Relaxed structures from a DFT study of these cases:
- cleavage on the (0001) plane of MoP (P-6m2); WC-type structure
- the (0001) surface of MoP (P-6m2); WC-type structure, cut between atomic planes 1.59 Å apart, with P outermost on one side and Mo on the other

They can include metastable forms, forms that only their symmetry keeps from distorting, and reference structures, such as a clean host or a free molecule. Many lattices were held, and may come from another functional. Learned potentials proposed many of the starting structures, and made any amorphous part.

A slab (20 Mo and 20 P atoms), relaxed in r2SCAN with the first 8 atoms held:
40
Lattice="6.4705 0 0 3.2352 5.6036 0 0 0 26.8" pbc="T T F"
Mo 0.001 0 12.613
Mo 3.236 0 12.613
Mo 1.618 2.802 12.613
Mo 4.853 2.802 12.613
P 3.236 1.868 14.204
P 6.471 1.868 14.204
P 4.853 4.67 14.204
P 8.089 4.67 14.204
P 3.236 0.058 5.632
P 6.471 0.058 5.632
Mo 1.618 1.275 7.119
Mo 4.853 1.275 7.119
Mo 4.853 4.452 7.134
Mo 8.089 4.452 7.134
P 3.236 2.864 7.815
P 6.471 2.864 7.815
Mo 3.236 0.006 9.341
Mo 6.471 0.006 9.341
Mo 4.853 2.839 9.55
Mo 8.089 2.839 9.55
P 4.853 4.715 11.011
P 8.089 4.715 11.011
P 3.236 1.814 11.051
P 6.471 1.814 11.051
Mo 0.001 0.001 15.781
Mo 3.236 0.001 15.781
Mo 4.853 2.804 15.787
Mo 8.089 2.804 15.787
P 3.236 1.87 17.359
P 6.471 1.87 17.359
P 4.853 4.673 17.353
P 8.089 4.673 17.353
Mo 4.853 2.812 18.992
Mo 8.089 2.812 18.992
Mo 3.236 5.6 18.986
Mo 6.471 5.6 18.986
P 3.236 1.869 20.533
P 6.471 1.869 20.533
P 4.853 4.676 20.545
P 8.089 4.676 20.545

A slab (20 Mo and 20 P atoms), relaxed in r2SCAN with the first 8 atoms held:
40
Lattice="6.4705 0 0 3.2352 5.6036 0 0 0 26.8" pbc="T T F"
Mo 0 0 12.613
Mo 3.235 0 12.613
Mo 1.618 2.802 12.613
Mo 4.853 2.802 12.613
P 3.235 1.868 14.204
P 6.471 1.868 14.204
P 4.853 4.669 14.204
P 8.088 4.669 14.204
P 4.317 0.624 5.642
P 5.387 4.978 5.657
Mo 4.847 2.799 6.467
Mo 9.701 5.6 6.467
Mo 2.522 1.243 7.342
Mo 7.19 4.364 7.342
P 6.575 1.928 7.747
P 3.109 3.662 7.736
Mo 6.434 0.007 9.389
Mo 4.842 2.766 9.389
Mo 6.468 5.602 9.421
Mo 8.066 2.789 9.513
P 4.84 4.662 10.94
P 6.432 1.845 11.026
P 3.266 1.861 11.023
P 8.098 4.699 11.023
Mo 0.002 0 15.79
Mo 3.236 0 15.789
Mo 1.617 2.801 15.795
Mo 4.854 2.803 15.79
P 3.235 1.868 17.367
P 6.469 1.867 17.369
P 4.854 4.67 17.363
P 8.089 4.669 17.367
Mo 1.618 2.802 19.002
Mo 4.851 2.808 18.997
Mo 3.24 5.599 18.997
Mo 6.468 5.602 18.997
P 3.236 1.867 20.557
P 6.467 1.865 20.555
P 4.853 4.669 20.566
P 8.088 4.671 20.557
